First-principles data

Q: What does DFT (LDA) give for CaAu2Cd (Fm-3m)?
A: The DOS near EF (about ±0.4 eV) is 0.365 states/eV per atom.

Q: What does DFT-PBE give for B1 AlN (001) (d_slab = 14.2 Å)?
A: The theoretical VBM–CBM gap is 3.51 eV.
As measured, bulk AlN (hexagonal) has a band gap of 6.2 eV (300 K, direct).